Simulation summary

r2SCAN meta-GGA predicts that ordered CaTa0.5Nb0.5N2 (P2/m, monoclinic) has a R at λ = 450 nm of 31 %, a R at λ = 550 nm of 29 %, a R at λ = 633 nm of 17 % and a R at λ = 650 nm of 18 %.
r2SCAN meta-GGA predicts that EuNaPO4 (Cmcm, orthorhombic) has a computed band-gap energy of 0.27 eV.
r2SCAN meta-GGA predicts that Cu3CaO4 (Cmmm, orthorhombic) has a modulus of rigidity (G) of 47.5 GPa, a Young's modulus of 125 GPa, a Poisson's ratio (μ) of 0.31, a density of 5.10 g/cm^3, a bulk modulus under hydrostatic loading of 81.3 GPa and a universal anisotropic index of 7.7.
r2SCAN meta-GGA gives Cu4KSe3 (P4/mmm, tetragonal) a volume of 19.4 Å³/atom.
r2SCAN meta-GGA gives In2Cu9Y (R-3m, rhombohedral) an interband ε_2 at 0.5 eV of 146, an interband ε_2 at 0.75 eV of 74, an interband ε_2 at 1 eV of 50, an interband ε_2 at 1.25 eV of 32, an interband ε_2 at 1.5 eV of 21 and an interband ε_2 at 2 eV of 17.
r2SCAN+rVV10 predicts that C24H16Mo3N4O9 (C2) has a hole mass 15° off the ab-plane normal of 2.2 mₑ, a hole effective mass along b of 7.9 mₑ and a hole effective mass m_h* at 15° from [100] of 47 mₑ.
r2SCAN+rVV10 gives TiBa2S4 (I4/mmm, tetragonal) an abs(C_Q) for Ti of 1.55 MHz and a highest-frequency Ti NQR line of 0.332 MHz.
r2SCAN meta-GGA predicts that Zn5Pd6Co (Immm, orthorhombic) has a formation energy per atom of -0.49 eV/atom.
r2SCAN meta-GGA gives Rh2Ni2La3As4 (P-3m1, trigonal) an interband ε_2 at 0.5 eV of 22, an interband ε_2 at 0.75 eV of 33, an interband ε_2 at 1 eV of 23, an interband ε_2 at 1.25 eV of 18, an interband ε_2 at 1.5 eV of 16 and an interband ε_2 at 2 eV of 14.
r2SCAN meta-GGA predicts that CrPd3S4 (P-43m, cubic) (remark: metallic, and in good metals electrons carry most of the heat) has a Pugh's ratio B/G of 5.53, a longitudinal elastic wave velocity (v_l) of 3.75 km/s, a shear sound velocity of 1.43 km/s, a v_m of 1.62 km/s, a θ_D of 173 K and a minimum lattice thermal conductivity of 0.47 W m⁻¹ K⁻¹.
r2SCAN meta-GGA predicts that BaHgP2O7 (P-1) has a formation energy per atom of -2.38 eV/atom.
r2SCAN meta-GGA predicts that AlPt2Sr2 (Immm, orthorhombic) has an electronic DOS at the Fermi energy of 0.38 per eV per atom.